{"compound": "gold", "space_group": "P63/mmc", "measured": "Au (Fm-3m): cohesive energy = 3.78 eV per atom (0 K); Au (fcc, Fm-3m): density = 19.32 g/cm³ (273 K)", "method": "r²SCAN+rVV10", "density [g/cm³]": 17.51, "energy above competing phases [meV/atom]": 108, "cohesive energy [eV/atom]": 3.71, "states at Fermi level [per eV per atom]": 0.31}
{"compound": "Li5NiCu2Sn3", "space_group": "I-4m2", "system": "(103) surface", "method": "RPBE", "remark": "on the second side of (103), next to Li and Ni", "energy of H2's fragments side by side in RPBE [eV]": -0.35}
{"compound": "alpha-Fe2O3", "space_group": "R-3c", "measured": "ordered moment = 4.9 μB (α, for Fe), saturation magnetisation = 0.00276 T (hematite, weak net moment of antiferromagnet)", "method": "r²SCANh", "largest atomic moment [μB]": 3.86, "magnetisation [T]": 0.00, "lead of parallel spins over the best other order [meV per magnetic atom]": -284}
{"compound": "Sr4CuFeGe2O12", "space_group": "P4/mmm", "method": "r2SCAN meta-GGA", "volume [Å³ per atom]": 11.1}
{"compound": "Mn2Ir3Pd2", "space_group": "I4/mmm", "method": "r2SCAN meta-GGA", "volume [Å³ per atom]": 14.3}
{"compound": "TiFe3Co8Si4", "space_group": "Pm-3m", "method": "r2SCAN meta-GGA", "largest atomic moment [μB]": 3.11, "magnetisation [T]": 1.30, "size of the spin polarisation at Fermi level [%]": 98, "lead of parallel spins over the best other order [meV per magnetic atom]": 127}
{"compound": "zircon-type ScAsO4", "space_group": "I41/amd", "method": "r²SCAN+rVV10", "density [g/cm³]": 4.45, "energy above competing phases [meV/atom]": -113, "cohesive energy [eV/atom]": 5.64}
{"compound": "La6(OH)2As5", "space_group": "R-3m", "method": "r²SCAN+D4", "volume [Å³ per atom]": 23.8}